Computed values

MnBr2 (C2/m), at 1.5 GPa by vdW-DF-C09 → total magnetic moment per atom 0.00 Bohr magnetons per atom
LiBaAs (P-6m2) by SevenNet-l3i5 (machine-learned potential) (remark: without LO-TO splitting) → top zone-centre optical mode 318 cm-1
Al3PN2 (Cmc21) by DFT (PBEsol) (remark: doubtful) → harmonic mean of the directional hole effective masses 0.996 m0
NbZrN2 (Pmmn, No. 59) by DFT (PBEsol) → N(E) within ~0.4 eV of EF 0.346 states/eV per atom, energy relative to the Pmma ordering -35.72 meV atom⁻¹
CuGaBTe4 (I-4) by PET-OMAD-S (machine-learned potential) → ΔHf 0.02 eV atom⁻¹
In2Ga2Se3Te (Cm), +2% biaxial strain in the (100) plane by PET-OMAD-S+D3(BJ) (machine-learned potential) → strain energy 5.726 meV atom⁻¹, mean in-plane stress (negative in compression) 1.702 GPa
WHfO5 (Pmn21, No. 31) by PBE0@PBE → theoretical E_gap 3.09 eV
ordered AlP0.6As0.4 (Imm2, No. 44) by DFT (PBE) (remark: doubtful: it includes the strain energy of another functional's geometry) → ΔHf -0.57 eV atom⁻¹
cubic perovskite barium metatitanate, +2% uniaxial strain along [001] by DFT-LDA (remark: doubtful: the differences between the cells may be largely numerical noise or rounding) → conduction-band effective mass 0.54 m0; vs measured: unstrained BaTiO3 (P4mm): electron mass 6.5 m_e
ordered AlP0.5As0.5 (P3m1, No. 156), -0.75% biaxial strain in the (0001) plane by DFT (PBEsol) → theoretical E_gap 1.13 eV
ordered Zr0.25Ti0.75O2 (C2/m, No. 12) by PET-OMAD-S (machine-learned potential) → mean atomic volume 10.9 Å³/atom
Al3Cu3Ni2 (P-6m2, No. 187) by DFT-LDA → N(E) within ~0.2 eV of EF 0.485 states/eV per atom
Nb2MoHf2N5 (I4mm, No. 107) by DFT-LDA (remark: doubtful: it includes the strain energy of another functional's geometry) → ΔHf -1.54 eV atom⁻¹
ordered Bi2S0.5Se2.5, ultrathin sheet by DFT (r2SCAN) (remark: doubtful) → valence band maximum below the vacuum level 6.18 eV
TiHfSr2O6 (P4/mmm, No. 123), at 3 GPa by revPBE → mean atomic volume 13.2 Å³/atom
κ-AlFe3C (Pm-3m, No. 221) by rev-vdW-DF2 → lowest ω_opt(Γ) (< 0 if imaginary) 162.6 cm-1